Calculated properties

Al (space group Fm-3m), cleavage through a sheet of interstitial F in the (111) plane, 3.63 F per nm² or 1 per 4 primitive cells of the plane, neutral cell, cut between atomic planes 2.30 Å apart; r²SCAN (remark: not checked against measurements); change in the rigid work of separation per F atom (from the pure crystal's) -1.58 eV; peak traction (in rigid separation) 5.48 GPa; relative change in the peak traction (from the pure crystal's) -59.7 %